Simulation summary

We ran LAK on r2SCAN geometries on an O atom (bonded to 1 In and 2 Zn; 2.32 Å from the defect) at interstitial H (charge +1; as a hydroxyl; nearest metals Zn at 2.4 Å, Ga at 2.5 Å, Zn at 2.7 Å, Zn at 3.3 Å and Zn at 3.3 Å) in low-density a-InGaZnO4 (ρ = 4.75 g/cm³) (remark: such values missed their lab check; a learned potential made the glass; includes a lasting rearrangement of the glass) and found that its ¹⁷O QCC (C_Q) is 4.17 MHz.